AlGa2Sb3 [C2/m] ((001) in-plane biaxial strain of -2%) was studied in r²SCAN, where its maximum first-shell bond length around antimony equals 3.320 angstrom and its strain along the (001) plane normal equals 2.012 %.
Within GGA-PBE, AlIn5Sb6 [Cm] (uniaxial [010] strain of +0.75%) is found to have a maximum first-shell bond length around antimony of 2.905 angstrom and a mean transverse normal strain of -0.269 %.
In4B4As3Sb5 [Pmm2] (uniaxial [100] strain of -1.5%) was studied in r²SCAN, where its maximum first-shell bond length around antimony equals 2.361 angstrom and its mean transverse normal strain equals 0.444 %.
Ni6In2BiSb [Pmm2] (-0.5% biaxial strain in the (100) plane) was studied in r²SCAN, where its maximum first-shell bond length around antimony equals 2.732 angstrom and its strain along the (100) plane normal equals 0.461 %.
SnAu4Sb [R3] (pressurized to 8 GPa) was studied in r²SCAN (remark: doubtful), where its maximum first-shell bond length around antimony equals 3.600 angstrom.
BiSb3SeTe5 [Cm] ((010) in-plane biaxial strain of +2.4%) was studied in PBE+D3(BJ), where its maximum first-shell bond length around antimony equals 3.253 angstrom and its strain along the (010) plane normal equals -1.309 %.
Within GGA-PBEsol, InB2N2Sb [Cm] (pressurized to 6 GPa) is found to have a maximum first-shell bond length around antimony of 2.257 angstrom and a volumetric change of -13.96 %.
Within GGA-PBE, Ga3InN3Sb [Pmm2] (uniaxial [100] strain of -0.8%) is found to have a maximum first-shell bond length around antimony of 3.236 angstrom and a mean transverse normal strain of 0.297 %.
Within GGA-PBE, Ta3Mn3Sb2 [Pmm2] (-1.2% biaxial strain in the (010) plane) is found to have a maximum first-shell bond length around antimony of 3.006 angstrom and a strain along the (010) plane normal of 0.769 %.
Within GGA-PBEsol, Al4P2AsSb [Pmm2] is found to have a maximum first-shell bond length around antimony of 2.613 angstrom.
Within PBE+D3(BJ), Sb4SeTe5 [Cm] (pressurized to 4 GPa) is found to have a maximum first-shell bond length around antimony of 3.128 angstrom and a volumetric change of -8.827 %.
Al8As7Sb [Pm] (uniaxial [010] strain of +2.4%) was studied in r²SCAN, where its maximum first-shell bond length around antimony equals 2.641 angstrom and its mean transverse normal strain equals -0.574 %.